First-principles data

Zr2B in R-3m, S substituting for B, 1 in 8 by optB88-vdW -> average DOS within approximately ±0.4 eV of the Fermi level 0.754 states/eV per atom
intermetallic TaIr in Pmma, No. 51, Nb(Ta) (site 2 of 2), dopant: Nb, 4.17% by mBEEF (remark: doubtful: the cells may differ in a second way, such as a distortion that only some of them made, so their differences needn't come from the stated change) -> average DOS within approximately ±0.4 eV of the Fermi level 0.635 states/eV per atom
intermetallic MgPt3 in Cmmm, No. 65, Ag(Pt) (next to 4 Mg and 8 Pt), dopant: Ag, 4.17% by BEEF-vdW -> average DOS within approximately ±0.4 eV of the Fermi level 0.649 states/eV per atom
yttrium iridium antimonide Y5Ir2Sb in Fmmm, No. 69 by GGA-PBEsol -> average DOS within approximately ±0.4 eV of the Fermi level 0.861 states/eV per atom
lanthanum platinum nickel antimonide La2PtNi4Sb3 in C222, No. 21 by optB88-vdW -> average DOS within approximately ±0.4 eV of the Fermi level 0.749 states/eV per atom
HfPtGa in P-62c by r2SCAN+SOC -> average DOS within approximately ±0.4 eV of the Fermi level 0.283 states/eV per atom
YIr6Ge3Si in P-6m2, No. 187, neutral Vac(Ir) (12-fold site), 33 atoms/cell by SCAN+rVV10 -> average DOS within approximately ±0.4 eV of the Fermi level 0.331 states/eV per atom
CuPS in Pnma, C substituting for P, 1 in 8 by LDA -> average DOS within approximately ±0.4 eV of the Fermi level 0.223 states/eV per atom
cubic Laves phase ZrIr2 by mBEEF -> average DOS within approximately ±0.4 eV of the Fermi level 0.891 states/eV per atom
strontium lanthanum copper arsenide SrLaCu2As2 in P-3m1, No. 164, Sc(Sr), 1 of 4 replaced by BLYP -> average DOS within approximately ±0.4 eV of the Fermi level 0.460 states/eV per atom
Y3IrRhPtZn3 in P3, No. 143, neutral Rh(i), 27 atoms/cell by r2SCAN+SOC -> average DOS within approximately ±0.4 eV of the Fermi level 0.481 states/eV per atom
La8GeTe4S3 in R-3m, No. 166, neutral Vac(S), 32 atoms/cell by GGA-PBEsol -> average DOS within approximately ±0.4 eV of the Fermi level 0.553 states/eV per atom
D03 Fe3Si, Mo(Fe) (next to 4 Fe and 4 Si), dopant: Mo, 8.33% by GGA-PBEsol -> average DOS within approximately ±0.4 eV of the Fermi level 0.882 states/eV per atom, spin polarization around the Fermi energy 18.11 %, total magnetization of the cell 15.36 Bohr magnetons, highest spin moment of any atom 2.320 Bohr magnetons
La6Ge3I5 in P-1, No. 2, neutral Vac(I) (site 1 of 3), 28 atoms/cell by GGA-PBEsol -> average DOS within approximately ±0.4 eV of the Fermi level 0.365 states/eV per atom
magnesium tantalum boride MgTa3B8 in P6/mmm, No. 191, neutral Vac(Ta) (site 2 of 2), 48 atoms/cell by r²SCAN -> average DOS within approximately ±0.4 eV of the Fermi level 0.230 states/eV per atom
LiAgCu16 in C2/m by r²SCAN -> average DOS within approximately ±0.4 eV of the Fermi level 0.286 states/eV per atom, energy of mixing ΔE_mix (reference states: LiCu8 and AgCu8, both in space group I4/mmm) 2.476 meV/atom